DFT results

*CH3NCH → *CH3NC + *H over Ru(0001) by RPBE//rev-vdW-DF2 (remark: not checked against measurements) -> reaction energy E_rxn, non-interacting separate adsorbates 0.01 eV
clean Co(0001), reaction hexyne → C6H9* + H* (by C-H scission; hexyne = 3-hexyne), 0.84 nm² surface unit cell by rev-vdW-DF2//r2SCAN+rVV10 (remark: not checked against measurements) -> reaction energy from the separated reactants to the adsorbed products, with the surface annealed -2.77 eV
cleavage of hydrogen from surface-bound CH2CH, with CH2C and H both staying adsorbed, on Al3Ti(110) terminated by aluminum by optB88-vdW//rev-vdW-DF2 (remark: not checked against measurements) -> reaction energy E_rxn, non-interacting separate adsorbates -0.02 eV
reaction cyclo[C(CH2CH3)CH2CH2CHCH]* → EtCpH* + H* on Al/Ir-terminated IrAl(110), EtCpH: 1-ethylcyclopentadiene by RPBE//rev-vdW-DF2 (remark: not checked against measurements) -> reaction energy E_rxn, non-interacting separate adsorbates -0.62 eV
fluorinated (10-10) facet of wurtzite-phase ZnO carrying 11.9 F per square nanometre, ligand transfer F* + AlCl(CH3)2 → CH3* + AlFCl(CH3), which hands CH3 to a top Zn atom (originally bonded to 4 F and 1 O), surface unit cell of 1.34 nm² by ωB97M-V//r2SCAN+rVV10 (remark: not checked against measurements; the surface is metastable, as it has a lower form) -> E_rxn for the most stable form of the surface found, isolated reactants to isolated products -0.50 eV
the reaction SiCl* + H* → HCl* + Si* on Si-terminated Mo5Si3(110) by r2SCAN+rVV10//rev-vdW-DF2 (remark: not checked against measurements) -> reaction energy E_rxn, non-interacting separate adsorbates 1.92 eV
the reaction MoNCl* → MoCl* + N* on Mo/N-terminated β-Mo2N(001) by optB88-vdW//rev-vdW-DF2 (remark: this method puts whole depositions too far uphill) -> reaction energy E_rxn, non-interacting separate adsorbates 0.44 eV
amorphous HfO2 surface bearing 6.7 OH groups per nm², reaction O-H* + HfCl4 → O-HfCl3* + HCl at a full inhibitor layer of butanethiol (bound by BuSH + OH* → C4H9S* + H2O; 3.3 per nm²), 1.19 nm² surface unit cell by rev-vdW-DF2//r2SCAN+rVV10 (remark: not checked against measurements; one patch of a glass that a learned potential made) -> reaction energy to the fully separated products, referenced to the separated reactants -0.50 eV